With HSE06 on r²SCAN geometries, we obtain for an O atom (bonded to 2 In and 2 Zn; 2.67 Å from the defect) at interstitial H (charge -1; as a hydroxyl; nearest metals Ga at 2.5 Å, Ga at 2.5 Å, Ga at 2.8 Å, In at 2.8 Å and In at 3.0 Å) in amorphous phase of In-Ga-Zn-O with 1:2:1 cation stoichiometry (remark: such values missed their lab check; a learned potential made the glass; it may ionize in a larger cell; metals trap two of the electrons, and in HSE06 such forms are almost never as stable as charge +1; includes a lasting rearrangement of the glass) a NQCC C_Q for ¹⁷O of 3.22 MHz.
With HSE06-D3(BJ)//r²SCAN+rVV10 with a ωB97M-V cluster correction, we obtain for the etch step (*O)3SiF + HCl(g) → (*O)2SiClF + *OH (HCl breaking the Si-O back bond; once the site has reacted with 1 HF) on bare (0001) surface of α-quartz SiO$_2$, capped by siloxane (Si–O–Si) bridges (1.44 nm² cell) (remark: not checked against measurements) an adsorption energy E$_{ads}$ before reaction (negative = exothermic) of -0.23 eV and an E(product) − E(separated reactants) of 0.82 eV.
With optB88-vdW//rev-vdW-DF2, we obtain for the reaction BH2OC(CF3)(CHC(CF3)(O))* → BHOC(CF3)(CHC(CF3)(O))* + H* on Ir(111) (remark: not checked against measurements; a bond is so stretched that an adsorbate may be little more than its pieces; a lower, chelated state may have been missed) an energy change of the surface reaction, each species adsorbed on its own of -0.29 eV.
With optB88-vdW on rev-vdW-DF2 geometries, we obtain for an ordered monolayer of the alkyne C14H26 (R-C≡CH → RCC* + ½ H2, R = dodecyl) on bare Al(111) surface (4.15 molecules per nm², 2 per cell) (remark: not checked against measurements; a thicker slab binds a little more weakly) a grafting energy per molecule from the vapour onto the ungrafted surface (favourable when negative) of -1.89 eV.
With optB88-vdW//rev-vdW-DF2, we obtain for SiH$_3$SiHSiH$_3$/Si-terminated NbSi$_2$(10$\bar{1}$2) with an Br precoverage of 6.5 nm⁻² (1.53 nm² cell) (remark: the same calculation in rev-vdW-DF2 missed its lab check on clean surfaces; the surface itself rearranges; the layer rearranges into a higher form than its reference, and a lower one may exist; an adsorbed state may be short-lived) an E$_f$ (vs. SiH$_4$(g), H$_2$(g)) of 0.04 eV and a ΔE$_{ads}$ relative to the clean surface (positive = weaker adsorption) of 1.30 eV.
With r2SCAN, we obtain for a Zn atom (neighbours O at 2.02, 2.07, 2.09, 2.09 and 2.31 Å; nearest metal Zn at 2.79 Å) in amorphous phase of In-Ga-Zn-O with 1:1:2 cation stoichiometry (defect-free, quenched sample 8) (remark: not checked against measurements; a learned potential made the glass) an initial-state contribution to the Zn 1s binding energy shift from the average over Zn atoms in the defect-free film of 0.14 eV.
Calculations on an O atom (bonded to 1 In and 2 Zn; to 1 In and 3 Zn without the defect; 2.04 Å from the defect) at an O vacancy (charge +2; the missing O was bonded to 2 In and 2 Zn; nearest metals Zn at 2.1 Å, In at 2.3 Å, In at 2.3 Å, Zn at 2.4 Å and Zn at 3.5 Å) in amorphous phase of In-Ga-Zn-O with 2:1:3 cation stoichiometry with r2SCAN (remark: such values missed their lab check; a learned potential made the glass) yield a NQCC C_Q for ¹⁷O of 2.11 MHz and an asymmetry parameter of the nuclear quadrupole interaction of 0.53.
Calculations on a 3-atom Mn cluster on Si(111), with one H on each top Si atom (lowest form found, including any reaction with the surface) with rev-vdW-DF2 (remark: the same calculation in r2SCAN+rVV10 missed its lab check; it reacts with the surface, and a lower structure may well be missing; its magnetic state differs between methods) yield an average binding energy per atom of the supported cluster, free-atom reference (positive = bound) of 2.16 eV.